Computed values

We ran r2SCAN on an arsenic-on-hafnium substitution (AsHf) in monoclinic hafnia in P21/c, monoclinic (N↑ − N↓ equivalent to 0 μB at q = +1 and 1 μB at q = 0) (remark: one charge is never the lowest (negative U); the host also self-traps holes; such barriers missed their lab check, and real ones can be far lower) and found that its classical hole capture barrier at charge 0 from the configuration coordinate diagram is 0.01 eV and its Marcus barrier for valence-band hole capture by the 0 charge state is 0.00 eV.